At the HSE06 hybrid DFT level, an oxygen divacancy in InGaZnO4 [P2/m, no. 10] (Ga and Zn ordered in rows, charge +1, spin 1/2, on the O site with 3 In and 1 Zn at a mean 2.12 Å and the O site with 3 In and 1 Zn at a mean 2.12 Å, about C2h symmetry, nucleus: O with 1 Ga at 1.95 Å and 3 In at 2.18 to 2.26 Å, 2.18 Å from the atom with the most spin, mean of 4 alike) (remark: this charge is never the stable one) shows an atomic p spin population ρ_p (PAW sphere) of 0.018 electrons. At the HSE06 hybrid DFT level, strontium incorporated on the hafnium sublattice neighboring a hydrogen interstitial defect in ordered Hf0.5Zr0.5O2 [Pc, no. 7] (polar orthorhombic phase, Hf and Zr in alternate (001) planes, charge 0, spin 1/2, about C1 symmetry, nucleus: O with 1 O at 2.08 Å, 1 Hf at 2.09 Å, 1 Zr at 2.10 Å and 1 Sr at 2.32 Å, with the most spin) (remark: this charge is never the stable one) shows an atomic p spin population ρ_p (PAW sphere) of 0.512 electrons. According to HSE06 hybrid DFT, magnesium incorporated on the boron sublattice neighboring a hydrogen interstitial defect in h-BN [P63/mmc, no. 194] (at the measured lattice, charge +1, spin 1/2, about C1 symmetry, nucleus: N with 2 B at 1.41 to 1.42 Å and 1 Mg at 1.96 Å, 2.69 Å from the atom with the most spin) has an atomic p spin population ρ_p (PAW sphere) of 0.159 electrons. According to HSE06 hybrid DFT, magnesium incorporated on the aluminum sublattice neighboring sulfur incorporated on the nitrogen sublattice in AlN (charge +1, spin 1/2, about Cs symmetry, nucleus: N with 4 Al at 1.87 to 1.90 Å, 2.92 Å from the atom with the most spin, mean of 2 alike) has an atomic p spin population ρ_p (PAW sphere) of 0.033 electrons. At the HSE06 hybrid DFT level, fluorine incorporated on the oxygen sublattice neighboring germanium incorporated on the aluminum sublattice in α-Al2O3 [R-3c, no. 167] (charge -1, spin 1/2, about C1 symmetry, nucleus: O with 3 Al at 1.79 to 1.88 Å, 2.65 Å from the atom with the most spin) (remark: this charge is never the stable one) shows an atomic p spin population ρ_p (PAW sphere) of 0.021 electrons. According to HSE06 hybrid DFT, silicon incorporated on the hafnium sublattice neighboring a native oxygen interstitial in polar orthorhombic HfO2 [Pca21, no. 29] (charge -1, spin 1/2, about C1 symmetry, nucleus: O with 3 Hf at 2.03 to 2.14 Å, 4.55 Å from the atom with the most spin) (remark: this charge is never the stable one; the electron may be partly the host's own) has an atomic p spin population ρ_p (PAW sphere) of 0.014 electrons. At the HSE06 hybrid DFT level, magnesium incorporated on the zinc sublattice neighboring tin incorporated on the zinc sublattice in ZnO (charge +1, spin 1/2, about Cs symmetry, nucleus: O with 4 Zn at 1.96 to 1.99 Å, 3.79 Å from the atom with the most spin) (remark: probably depends on the cell's size) shows an atomic p spin population ρ_p (PAW sphere) of 0.003 electrons. According to HSE06 hybrid DFT, titanium incorporated on the hafnium sublattice neighboring a hydrogen interstitial defect in hafnon (HfSiO4) (charge 0, spin 1/2, about C1 symmetry, nucleus: O with 1 Si at 1.61 Å, 1 Ti at 2.03 Å and 1 Hf at 2.20 Å, 2.03 Å from the atom with the most spin) has an atomic p spin population ρ_p (PAW sphere) of 0.005 electrons. At the HSE06 hybrid DFT level, P on Si's site next to Sn on Si's site in alpha-quartz SiO2 [P3221] (charge 0, spin 1/2, about C1 symmetry, nucleus: O with 1 P at 1.49 Å and 1 Sn at 2.17 Å, 2.17 Å from the atom with the most spin) shows an atomic p spin population ρ_p (PAW sphere) of 0.093 electrons. At the HSE06 hybrid DFT level, yttrium incorporated on the germanium sublattice neighboring a hydrogen interstitial defect in α-quartz GeO2 [P3121, no. 152] (charge +1, spin 1/2, about C1 symmetry, nucleus: O with 1 Ge at 1.79 Å and 1 Y at 3.03 Å, with the most spin) (remark: a lower, rearranged state exists) shows an atomic p spin population ρ_p (PAW sphere) of 0.744 electrons. According to HSE06 hybrid DFT, iron incorporated on the gallium sublattice neighboring lithium incorporated on the gallium sublattice in monoclinic Ga2O3 (charge +1, spin 3, on the Ga site with 4 O at a mean 1.84 Å and the Ga site with 6 O at a mean 2.00 Å, about C1 symmetry, nucleus: O with 2 Ga at 1.82 to 1.96 Å and 1 Fe at 1.97 Å, 1.97 Å from the atom with the most spin) has an atomic p spin population ρ_p (PAW sphere) of 0.115 electrons. At the HSE06 hybrid DFT level, Os on Zr's site in monoclinic ZrO2 [P21/c] (charge -1, spin 1/2, about C1 symmetry, nucleus: O with 3 Zr at 2.14 to 2.28 Å and 1 Os at 2.16 Å, 2.16 Å from the atom with the most spin) shows an atomic p spin population ρ_p (PAW sphere) of 0.011 electrons. According to HSE06 hybrid DFT, Pt on Mg's site in MgO [Fm-3m] (charge -1, spin 1/2, about D4h symmetry, nucleus: O with 5 Mg at 1.89 to 2.08 Å, 2.45 Å from the atom with the most spin, mean of 2 alike) has an atomic p spin population ρ_p (PAW sphere) of -0.011 electrons. According to HSE06 hybrid DFT, gallium incorporated on the indium sublattice neighboring a native oxygen interstitial in cubic In2O3 (charge +1, spin 1/2, on the In site with 6 O at a mean 2.19 Å, about C1 symmetry, nucleus: O with 1 O at 1.32 Å and 2 In at 2.23 Å, 1.32 Å from the atom with the most spin) has an atomic p spin population ρ_p (PAW sphere) of 0.297 electrons. According to HSE06 hybrid DFT, Mn on Si's site in Si2N2O [Cmc21] (charge -2, spin 5/2, about C1 symmetry, nucleus: O with 1 Si at 1.56 Å and 1 Mn at 1.92 Å, 1.92 Å from the atom with the most spin) has an atomic p spin population ρ_p (PAW sphere) of 0.038 electrons. At the HSE06 hybrid DFT level, fluorine incorporated on the oxygen sublattice neighboring phosphorus incorporated on the silicon sublattice in zircon (ZrSiO4) (charge +1, spin 1/2, about Cs symmetry, nucleus: O with 1 Si at 1.64 Å and 2 Zr at 2.15 to 2.29 Å, 2.79 Å from the atom with the most spin, mean of 2 alike) (remark: this charge is never the stable one) shows an atomic p spin population ρ_p (PAW sphere) of 0.037 electrons.